Computed values

| Crystal | Symmetry | Case | Method | Result |
|---|---|---|---|---|
| HfPd5Zn intermetallic | P4/mmm | neutral Zn antisite on the Hf site, 28-site supercell | BEEF-vdW | D(E) averaged from about 0.4 eV below to about 0.4 eV above EF 0.568 states/eV per atom |
| cobalt nickel silicide (Co3NiSi2) | Pmn2_1 | neutral Ni antisite on the Si site (next to 8 Co and 2 Ni), 24-site supercell | PBEsol | D(E) averaged from about 0.4 eV below to about 0.4 eV above EF 0.968 states/eV per atom; spin polarization ratio near the Fermi energy -24.87 %; net spin magnetic moment per cell 7.727 μ_B; largest on-site spin moment 0.768 μ_B |